Crystal, Space group, Case, Functional, Remark, Result
hydrolytic Si–N scission by the acid H3O⁺(aq) in a Si(OH)3-NH2 cluster representing silicon nitride, -, "2 additional explicit waters, etchant concentration 1 mol/L, associative mechanism, alternative to the lowest-energy path located", PBE0-D3(BJ)/SMD//B3LYP-D4, this method missed its lab check; ωB97M-V's Si-N barriers are far below those from measured etch rates, "free energy of activation ΔG_act (25 °C, max. rise from reactants or any prior minimum) 33.7 kJ mol⁻¹"
pair of neutral La and Lu atoms in vacuum, -, "lowest-energy state found, with respect to the isolated atoms", scalar-relativistic Hartree-Fock, not checked against measurements, interatomic potential energy U(r) at r = 1.5 Å 42.43 eV; interatomic potential energy U(r) at r = 1.6 Å 29.53 eV; interatomic potential energy U(r) at r = 1.8 Å 14.47 eV; interatomic potential energy U(r) at r = 2 Å 6.916 eV; interatomic potential energy U(r) at r = 2.2 Å 3.235 eV; interatomic potential energy U(r) at r = 2.4 Å 1.254 eV
the reaction SiHOC(CH3)(CHC(CH3)(O))* → acac* + SiH* on Ru(0001), -, acac: acetylacetonate, r²SCAN+rVV10//rev-vdW-DF2, the same calculation in rev-vdW-DF2 missed its lab check, activation energy from the adsorbed reactant 0.50 eV
gas-phase reaction AlMe2Cl → AlMe2 + Cl, -, -, CCSD(T)//PBE0-D3(BJ), not checked against measurements, bond dissociation enthalpy at 298 K 509.1 kJ mol⁻¹
SiH3F(ads) → SiH2F(ads) + H(ads) on Si-terminated C54-phase TiSi2(111), -, -, harmonic transition-state theory on rev-vdW-DF2, this method missed its lab check on barriers; DFT didn't follow the whole path; the saddle is mainly another motion than the bond's breaking, log10 k_fwd (s⁻¹) at 200 °C 10.0; log10 k_fwd (s⁻¹) at 300 °C 10.5; log10 k_fwd (s⁻¹) at 400 °C 10.8; log10 of the reverse reaction rate per site in s⁻¹ at unit coverages and 300 °C 8.9; log10 of the reaction probability per incident gas molecule at 300 °C -1.5
"aqueous conversion of [Fe(C2H4NO2)(OH)(H2O)3]⁺ (octahedral, sextet, ligand bound by 1 amine N and 1 carboxyl O) to [Fe(C2H4NO2)(OH)(H2O)2]⁺ (square pyramidal, sextet, ligand bound by 1 amine N and 1 carboxyl O)", -, "balanced by liquid water; ligand, in any protonation state: glycinate", r²SCAN-D4/SMD//B3LYP-D4 with no outer waters, not checked against measurements, ΔG° at 25 °C 14.2 kJ mol⁻¹
B* on Mo(111), -, -, rev-vdW-DF2, -, net atoms-in-molecules (AIM) charge of the adsorbate -0.78 e; change in work function due to adsorption of one adsorbate per 1.2 nm² 0.09 eV; top harmonic vibrational frequency of the adsorbed species 542 cm⁻¹
bare (111) face of copper, -, "reaction Ru(dmbd)(CO)3 → Ru(CO)3* + dmbd* (Ru(dmbd)(CO)3 = tricarbonyl(2,3-dimethylbutadiene)ruthenium) at a full inhibitor layer of butylphosphonic acid (bound by BuPO3H2 → PC4H10O3* + ½ H2; 5.4 per nm²), 1.48 nm² periodic slab, gas held at 10 Pa", transition-state theory on r²SCAN+rVV10, "not checked against measurements; a surface atom is drawn up, over an unknown barrier; from a constrained structure, not a true saddle; its electronic state is in doubt; the final products' energy is unknown; the top may be a constrained point on the way into the layer; with estimated vibrations", "lg(r_net / s⁻¹) per site, competing pathways excluded, T = 150 °C -45.5; lg(r_net / s⁻¹) per site, competing pathways excluded, T = 250 °C -37.5; lg(r_net / s⁻¹) per site, competing pathways excluded, T = 350 °C -32.0"
zirconium cobalt phosphide (ZrCoP), Pnma, "r2SCAN-relaxed structure, b < a < c", hybrid DFT (HSE06), "its Fermi surface is small, so slight doping could change this greatly", average Fermi velocity 3.35 ×10⁵ m/s
amorphous Al2O3 with 7.2 OH per nm², -, "reaction O-H* + MoCl5 → O-MoCl4* + HCl at a full inhibitor layer of hexanethiol (bound by HexSH + OH* → C6H13S* + H2O; 4.5 per nm²), less one molecule per cell,, 1.11 nm² cell", rev-vdW-DF2//r²SCAN+rVV10, not checked against measurements; one patch of a glass that a learned potential made; the slab has a lower form, "transition-state energy relative to the separated reactants 0.77 eV; activation barrier from the adsorbed state 1.49 eV; shift of the transition-state energy by the inhibitor, inhibited less uninhibited surface, each at its best site 1.79 eV; energy of the adsorbed products relative to the separated reactants -0.19 eV; reaction energy between isolated reactants and isolated products 0.10 eV"
rough surface formed by placing 0.75 ML of IrAl atoms on randomly chosen lattice sites atop CsCl-structure IrAl(110), -, "averaged over 2 independent structures, in-plane cell area 101 Å²", PBEsol+SOC + Boltzmann transport, the same calculation in r2SCAN missed its lab check on pure metals; a wider cell would probably scatter more, "1 − p, with p the Fuchs specularity parameter (0 for specular reflection) 0.463; one surface's contribution to (ρ − ρ0)d in a thick film, averaged over all current directions 20.07 μΩ cm nm; surface-scattering contribution to the resistivity–thickness product per surface, thick-film limit, current along [001] 17.39 μΩ cm nm; surface-scattering contribution to the resistivity–thickness product per surface, thick-film limit, current along [1-10] 22.66 μΩ cm nm"
"indium gallium oxide (amorphous, 1 In per 1 Ga)", -, "In atom (bonded to 5 O; 3.85 Å from the defect) at an O vacancy (charge 0; the missing O was bonded to 2 In and 1 Ga; nearest metals Ga at 1.5 Å, In at 1.7 Å, In at 2.7 Å, Ga at 3.1 Å and Ga at 3.2 Å)", HSE06 on r²SCAN geometries, "such values missed their lab check, which had only other elements; a learned potential made the glass", nuclear quadrupole interaction constant C_Q(¹¹⁵In) -199 MHz
reaction PO(OH)(g) → PO(g) + OH(g), -, -, B2GP-PLYP-D3(BJ)//ωB97X-D3(BJ), not checked against measurements, bond dissociation energy at 0 K 4.66 eV
Cu-Al compound CuAl, C2/m, "(111) surface plane, outer planes as cut: Al2/Cu/AlCu/Cu at depths of 0.0/0.8/1.1/1.4 Å, axes: 12.1 × 4.1 × 6.9 Å", r²SCAN+rVV10//rev-vdW-DF2, not checked against measurements, work function Φ 4.5 eV
"N-substituted TaSi2(10-12) (Si-terminated, one Si → N, site depth 4.2 Å)", -, N displaced from the lattice site after relaxation, rev-vdW-DF2, this method missed its lab check on pure metals, formation energy of substitutional N at the Si site relative to NH3(g) − 3/2 H2(g) and Si(s) 2.91 eV
β-Si3N4, P63/m, "interstitial Mg, charge +2", hybrid DFT (HSE06), -, Mg–N distance to the 6 nearest N neighbors 2.38 Å
amorphous HfO2 surface with OH at an areal density of 6.7 nm⁻², -, "surface Hf atom (bonded to 6 O, and to F of the adsorbate; 3.0 Å below the adsorbate-free surface's top heavy atom) beside reacted HF (split into F (on Hf) and H (on O)), adsorption density 0.84 nm⁻²", r²SCAN on r²SCAN+rVV10 geometries, "one small patch, and a learned potential made the glass; other products may be lower", "ground-state q_Bader(Hf) 2.70 e; QTAIM charge of Hf in the presence of the core hole, including the hole's charge 2.86 e"
gas-phase reaction Zr(MeCp)2Me(OMe) → Zr(MeCp)Me(OMe) + MeCp, -, -, PBE0-D3(BJ), not checked against measurements, bond dissociation enthalpy at 298 K 371.9 kJ mol⁻¹; ΔS of reaction at T = 298 K and p = 1 bar 241 J/(mol K)
"HF on unpassivated, bare Co(0001)", -, molecularly adsorbed at 1.19 per nm², vdW-DF2, the same calculation in r2SCAN+rVV10 missed its lab check, Ead (negative values indicate attraction to the surface) -0.15 eV
"indium gallium oxide (amorphous, 3 In per 1 Ga)", -, "Ga atom (bonded to 4 O at 1.81 to 1.89 Å) (the lower in coupling of 2 such), defect-free quenched configuration #1", r²SCAN with semicore states, such values missed their lab check; a learned potential made the glass, C_Q(⁷¹Ga) -21.8 MHz
polar Pca2₁ phase of Hf0.5Zr0.5O2 with 6.25 cat.% Er and compensating vacancies on 1.56% of O sites, -, "at zero stress, one Hf15Zr15Er2O63 SQS realization, spatially uniform switching, roles of polar and spacer layers exchanged", DFT-LDA, the same calculation in r2SCAN+rVV10 missed its lab check; real films switch at far lower fields, "Ec (intrinsic, max. path slope, forward) 9.5 MV/cm; intrinsic Ec from the steepest slope of the path (backward) 8.3 MV/cm"
tetragonal (P42/nmc) HfO2 with Sc on 6.25% of the cation sites and compensating vacancies on 1.56% of the O sites, -, "clamped to the polar phase's (001) plane at -2% biaxial strain, in its own lowest orientation, one quasi-random Hf30Sc2O63 cell", DFT (r2SCAN), not checked against measurements, "min(apc, bpc, cpc) 4.929 Å; intermediate axis length of the pseudocubic unit cell 5.099 Å; longest edge of the pseudocubic cell 5.135 Å"
gaseous SnF3(NH2), -, name: amidotrifluorotin, CCSD(T)//ωB97X-D3(BJ), not checked against measurements, IP_vert 11.60 eV; adiabatic ionization energy (AIE) 10.53 eV; vertical first electron affinity 0.66 eV; adiabatic electron affinity Eea 1.64 eV; vertical detachment energy of the anion 3.30 eV
VSi2, P6222, V vacancy, RPBE + defect scattering theory, "not checked against measurements; only the initial slope, as a whole at.% may add far less", "Δρ0,avg/c in the dilute limit 65.7 μΩ cm per at.%"
pyridine adsorbed on amorphous SiO2 with 4.1 Si-CH3 per nm², -, molecularly adsorbed at 0.69 per nm², r²SCAN+rVV10, "one small patch, and a learned potential made the glass", net QTAIM charge of the adsorbate 0.02 e; adsorption-induced vacuum level shift 0.24 eV
4H-SiC, -, "C–C defect pair (C_i–C_i), 4H polytype, charge 0, Cs symmetry, local vibrational mode: the 5th highest of 7", DFT (r2SCAN), may lie within the host's longitudinal optical band, ¹²C→¹³C isotope shift of the harmonic frequency with both defect C atoms substituted -4.7 cm⁻¹
MoP, P-6m2, "free-standing 1.78 nm thick (11-20) film, 11 atomic layers, 300 K, current along [0001]", PBEsol + non-self-consistent spin-orbit coupling on rescaled r²SCAN geometries, not checked against measurements; functionals differ widely on its moments, ballistic conductance per unit width at E − EF = -0.2 eV 11.2 G₀/nm; ballistic conductance per unit width at E − EF = -0.1 eV 10.7 G₀/nm; ballistic conductance per unit width at E − EF = +0.1 eV 13.0 G₀/nm; ballistic conductance per unit width at E − EF = +0.2 eV 13.2 G₀/nm
silyl-transfer reaction CuCl + Si2H6 → Cu(SiH3) + SiH3Cl in the gas phase, -, -, transition-state theory with Eckart tunneling on ωB97M-V//ωB97X-D3(BJ), "not checked against measurements; overstated, as the saddle lies below the reactants", common logarithm of the limiting high-pressure reaction probability per collision at 100 °C -1.3; common logarithm of the limiting high-pressure reaction probability per collision at 200 °C -1.8; common logarithm of the limiting high-pressure reaction probability per collision at 300 °C -2.2; common logarithm of the limiting high-pressure reaction probability per collision at 400 °C -2.4
clean InP(110) surface after uptake of 16.3 H atoms/nm², -, "removal of one surface atom as InH3(g), surface unit cell of 1.47 nm²", RPBE//r²SCAN+rVV10, "not checked against measurements; a rebuilt layer, which a real surface needn't reach; an upper bound", "ΔE_removal at the most favorable site found, with any ligands drawn from the surface 2.39 eV"
"hydroxylated monoclinic ZrO2(-111), with 4.5 bridging OH per nm²", -, "tricarbonyl(trimethylenemethane)ruthenium adsorbed on a full inhibitor layer of 3-hexyne (bound by hexyne + H* → C6H11*; 3.0 per nm²), 1.33 nm² cell, gas at 10 Pa", transition-state theory on rev-vdW-DF2//r²SCAN+rVV10, not checked against measurements; with estimated vibrations, "log10 θeq of the intact molecule at 250 °C, neglecting reactions -10.9"
"Si(100)-(2×1), with one H on each dimer atom", -, "band of the C-H stretch of CH2 bonded to C and N (the lower in wavenumber of 2 such; 2 modes per cell) at the reacting site after the step Si-H* + Hf(NEtMe)4 → Si-Hf(NEtMe)3* + HNEtMe, 1.2 nm² cell", rev-vdW-DF2, not checked against measurements; the product may have lower forms, IR intensity per cell with the field normal to the surface 43 km/mol
gaseous Lu(OH)3, -, name: trihydroxolutetium, binary-encounter-Bethe (BEB) theory on Hartree-Fock orbitals with an ωB97M-V threshold, not checked against measurements; Hartree-Fock's electronic state may differ from DFT's, total electron ionization cross section at 12 eV 0.116 Å²; total electron ionization cross section at 15 eV 1.01 Å²; total electron ionization cross section at 20 eV 2.77 Å²; total electron ionization cross section at 30 eV 5.44 Å²; total electron ionization cross section at 50 eV 8.09 Å²; total electron ionization cross section at 70 eV 9.10 Å²